Calculated properties

DFT (r2SCAN) gives tin segregated at the Mo(110)∥Si-terminated 3C-SiC(111) coincidence interface (optimal segregation site, A = 0.84 nm² per solute, coincidence lattice of 6:5 surface meshes, azimuthal rotation 19.5°, SiC strained by 2.3% and 0.2%) (remark: an idealized interface, with no sites tried inside the SiC) a nearest Mo neighbour distance from the Sn solute of 2.73 Å, a Sn solute charge from Bader analysis of -0.24 e, a Hirshfeld spin moment of the Sn solute of 0.00 μB and a Voronoi cell volume of the Sn solute of 16.9 Å^3.